[DFT (PBEsol)] SiO2 (amorphous, surface OH: 4.1 nm⁻²), band of the bend of CH bonded to two C and Hf (mixed with the C-C stretch of CH bonded to two C and Hf; the 3rd highest in wavenumber of 6 such; 2 modes per cell) at the reacting site before the step O-H* + (O)2Hf(C5H5)(NMe2)* → (O)3Hf(C5H5)* + HNMe2 (earlier: HfCp(NMe2)3 binds at O-H and loses NMe2 as HNMe2, then the grafted group loses NMe2 as HNMe2 to another O-H), simulation cell of 1.5 nm² (remark: not checked against measurements; one small patch, and a learned potential made the glass): infrared intensity (per cell, field normal to the surface) = 0.2 km/mol